{"formula": "YPdAuSi2", "sg": "I-4m2", "xc": "r2SCAN meta-GGA", "high-energy cut-off of the phonon spectrum [meV]": 58}